Computed values

InSb, -0.5% strain applied along the [111] axis by PET-MAD-S 1.6 (machine-learned potential) → E_strain 0.135 meV/atom, uniaxial normal stress (compression negative) -0.303 GPa